Computed values

[r²SCAN] InBi in #87, neutral hydrogen interstitial, 24-atom supercell: density of states within about 0.4 eV of the Fermi level = 0.456 states/eV per atom
[AM05] LiCu3 in Pm-3m: density of states within about 0.4 eV of the Fermi level = 0.289 states/eV per atom
[vdW-DF2] Ba2YPdO6 in #225, neutral barium self-interstitial, 40-atom supercell: density of states within about 0.4 eV of the Fermi level = 0.617 states/eV per atom
[r²SCAN] NbFe4Pd in #216: density of states within about 0.4 eV of the Fermi level = 0.705 states/eV per atom, spin polarisation near the Fermi level = -44.61 %, largest spin moment on one atom = 2.633 μB